{"compound": "AlCl3 adsorbed on Si(110), with one H on each top Si atom", "system": "coverage 0.80 per nm², intact", "method": "ωB97M-V//r2SCAN+rVV10", "remark": "not checked against measurements", "E_ads (vs. ½ Al2Cl6) [eV]": 0.00}